Computed values

AgPd5Cd2 in I4/mmm by PBEsol+SOC => density of states within about 0.2 eV of the Fermi level 0.634 states/eV per atom
Ca2Ni2O5 in P4/mmm, +2.4% biaxial strain in the (110) plane by r2SCAN meta-GGA (remark: doubtful) => density of states within about 0.2 eV of the Fermi level 0.442 states/eV per atom
PtGe4S2Te3 in #8 by r2SCAN meta-GGA => density of states within about 0.2 eV of the Fermi level 0.433 states/eV per atom
SnPt2SSe5 in #156 by LDA+SOC => density of states within about 0.2 eV of the Fermi level 0.150 states/eV per atom
CeIrAl4Ga2 in #123, at a pressure of 1.5 GPa by PBEsol+SOC => density of states within about 0.2 eV of the Fermi level 1.207 states/eV per atom
AgInSn in #99, at a pressure of 4 GPa by SCAN => density of states within about 0.2 eV of the Fermi level 0.384 states/eV per atom
Ta2Nb2CN in #156 by DFT (PBEsol) => density of states within about 0.2 eV of the Fermi level 0.387 states/eV per atom
CdNbF6 in #225 by DFT (PBEsol) (remark: doubtful: the average over energy may be far from the value at the Fermi level itself, and can even change the other way) => density of states within about 0.2 eV of the Fermi level 1.951 states/eV per atom
ScOs2 in #227, at the lattice parameters of NpOs2 by r2SCAN meta-GGA => density of states within about 0.2 eV of the Fermi level 1.035 states/eV per atom, shear modulus (Hill average) 20.80 GPa, Young's modulus (Hill average) 60.01 GPa, elastic constant C11 177.6 GPa, elastic constant C12 173.6 GPa, elastic constant C44 60.08 GPa
Pd5SnP in P4/mmm by HSE06 hybrid DFT => density of states within about 0.2 eV of the Fermi level 0.347 states/eV per atom
SnReS4 in #156 by mTASK => density of states within about 0.2 eV of the Fermi level 0.241 states/eV per atom
Cd2Pb2Sb3P in C2 by TM => density of states within about 0.2 eV of the Fermi level 0.084 states/eV per atom